Calculated properties

## Cs4LiNi5S8 (space group Cm), pair in the far arrangement
r²SCAN results
shortest distance between the two Li atoms: 8.401 Å